{"compound": "BiNaSe2 (001)", "space_group": "Fd-3m, No. 227", "system": "9.1 Å thin film", "method": "MACE-MPA-0 (machine-learned potential)", "E_surf [J/m²]": 0.24}
{"compound": "VTa2C3 (010)", "space_group": "Immm, No. 71", "system": "8.7 Å thin film", "method": "DFT (PBEsol)", "remark": "doubtful", "density of states N(E) averaged over approximately E_F ± 0.2 eV [states/eV per atom]": 0.381}
{"compound": "AlInAsSb", "space_group": "R3m, No. 160", "system": "substitutional Sn on the In site, substituted fraction x = 1/7", "method": "r2SCAN+rVV10", "computed ε(lowest unoccupied) − ε(highest occupied) [eV]": 0.000}
{"compound": "NaH", "space_group": "Fm-3m, No. 225", "method": "r2SCAN+D4", "G_H [GPa]": 22.05, "E_VRH [GPa]": 50.91, "elastic constant C11 [GPa]": 50.14, "elastic constant C12 [GPa]": 11.76, "elastic constant C44 [GPa]": 24.19}
{"compound": "Al4GaAs5 (100)", "space_group": "Imm2, No. 44", "system": "8.1 Å thin film", "method": "HSE06@PBE", "remark": "doubtful: the k-points may have missed a band edge, or a crossing of bands", "computed energy band gap [eV]": 1.84}
{"compound": "1T-TiSe2", "space_group": "P-3m1", "system": "sheet, 5 layers", "method": "DFT (PBEsol)", "WF [eV]": 5.39}
{"compound": "CGeSi4", "space_group": "Imm2, No. 44", "method": "DFT (PBEsol)", "density of states N(E) averaged over approximately E_F ± 0.2 eV [states/eV per atom]": 0.077}
{"compound": "Ga3CuCo", "space_group": "P3m1, No. 156", "method": "SevenNet-0 (machine-learned potential)", "G_H [GPa]": 26.45, "E_VRH [GPa]": 73.45, "elastic constant C11 [GPa]": 141.2, "elastic constant C12 [GPa]": 93.74, "elastic constant C13 [GPa]": 81.08, "elastic constant C33 [GPa]": 198.1}